Simulation summary

crystal	symmetry	theory	result
Ca₄Mn₃SbO₁₂	No. 2	r2SCAN+U	average atomic basin volume of calcium from Bader analysis 11.1 Å3; average atomic basin volume of manganese from Bader analysis 6.9 Å3; average atomic basin volume of antimony from Bader analysis 8.6 Å3; average atomic basin volume of oxygen from Bader analysis 12.2 Å3
Tl2AgCuCl6	I4/mmm	r2SCAN+U+rVV10	average atomic basin volume of thallium from Bader analysis 30.1 Å3; average atomic basin volume of silver from Bader analysis 15.4 Å3; average atomic basin volume of copper from Bader analysis 10.2 Å3; average atomic basin volume of chlorine from Bader analysis 25.6 Å3
SrTh₂Se₅	No. 14	r2SCAN+rVV10	average atomic basin volume of strontium from Bader analysis 19.6 Å3; average atomic basin volume of thorium from Bader analysis 21.3 Å3; average atomic basin volume of selenium from Bader analysis 31.0 Å3
Ba2YCu2F11	P32	r2SCAN+U	average atomic basin volume of barium from Bader analysis 23.1 Å3; average atomic basin volume of yttrium from Bader analysis 12.0 Å3; average atomic basin volume of copper from Bader analysis 9.6 Å3; average atomic basin volume of fluorine from Bader analysis 13.7 Å3